First-principles data

With HSE06 on r²SCAN geometries, we obtain for an O atom (bonded to 3 Ga; 2.81 Å from the defect) at interstitial H (charge -1; as H on metal; nearest metals Ga at 1.5 Å, Ga at 2.5 Å, In at 2.5 Å, Ga at 3.0 Å and Ga at 3.2 Å) in In-Ga-O in the amorphous phase (In:Ga at. ratio 1:5) (remark: such values missed their lab check; a learned potential made the glass; usually not the lowest form at this charge; includes a lasting rearrangement of the glass) a C_Q(¹⁷O) of 6.23 MHz.
With DFT (r2SCAN), we obtain for an O atom (bonded to 1 Ga and 2 Zn at 1.81 to 1.92 Å) in Ga-Zn-O in the amorphous phase (Ga:Zn at. ratio 1:1) (sample 2, generated by quenching, no defect introduced) (remark: such values missed their lab check; a learned potential made the glass; the sign means little, as η is near 1) a C_Q(¹⁷O) of 4.44 MHz and an asymmetry η<sub>Q</sub> of the quadrupole coupling tensor of 0.92.